First-principles data

Mn₃Ti₃Te₂O₁₆ (Cm, No. 8) by r²SCAN+U -> mean Bader charge (Mn) 1.75 e, mean Bader charge (Ti) 2.37 e, mean Bader charge (Te) 3.43 e, mean Bader charge (O) -1.20 e
TbPtSn (Pnma, No. 62) by DFT-r2SCAN -> mean Bader charge (Tb) 1.64 e, mean Bader charge (Pt) -1.72 e, mean Bader charge (Sn) 0.07 e